At the HSE06 level, H₂NaPtRb (R3m, No. 160) shows a calculated E_gap of 2.64 eV.
At the PBEsol level, AlGaSc (Cmcm, No. 63) (remark: without LO-TO splitting) shows a top zone-centre optical mode of 337 cm⁻¹.